Calculated properties

formula  case  method  remark  result
elementary step cyclo[CCCH2CH2CCH(O)CH2CH2]* → cyclo[CCCH2CH2CH(O)CCHCH2]* + H* on the Ir(211) surface  -  rev-vdW-DF2  this method missed its lab check  reaction barrier measured from the adsorbed reactant 0.48 eV
the reaction RuF* → Ru* + F* on Ru(0001) precovered with 3.9 C per nm²  1.02 nm² cell  RPBE//rev-vdW-DF2  the search may have missed a lower arrangement of the layer  reaction barrier measured from the adsorbed reactant 1.33 eV; reverse activation energy relative to the separately adsorbed products 0.15 eV; TS energy shift, covered minus clean surface, gas-referenced 0.15 eV
*CH3C(CH)OH → *CH3C(CH)O + *H on CoSi2(111) (Si-terminated)  -  RPBE//rev-vdW-DF2  -  reaction barrier measured from the adsorbed reactant 0.52 eV
reaction Mo(CH2CHCH2)Cp(CO)2* → Mo(CH2CHCH2)Cp(CO)* + CO* on Mo(110)  -  rev-vdW-DF2  this method missed its lab check; it probably has a faster way to split  reaction barrier measured from the adsorbed reactant 0.38 eV; TS energy vs. gas-phase reactant -4.79 eV
surface reaction Al(N(CH3)2)I2(ads) → Al(N(CH3)2)I(ads) + I(ads) on Al-terminated γ-TiAl(110)  -  r2SCAN+rVV10//rev-vdW-DF2  the same calculation in rev-vdW-DF2 missed its lab check; the slab's lower magnetic state isn't used  reaction barrier measured from the adsorbed reactant 0.07 eV; TS energy vs. gas-phase reactant -2.69 eV
formation of CH2* and N* from CH2N* on the Mo/N-terminated β-Mo2N(001) slab  -  r2SCAN+rVV10//rev-vdW-DF2  the same calculation in rev-vdW-DF2 missed its lab check  reaction barrier measured from the adsorbed reactant 1.34 eV
the reaction Ta(CH3)Cl2* → TaCl2* + CH3* on Si-terminated TaSi2(10-12)  -  RPBE//rev-vdW-DF2  the surface itself rearranges  reaction barrier measured from the adsorbed reactant 0.58 eV
the reaction Nb(N(CH3)2)* → Nb* + N(CH3)2* on Si-terminated NbSi2(10-12)  -  rev-vdW-DF2  this method missed its lab check  reaction barrier measured from the adsorbed reactant 1.05 eV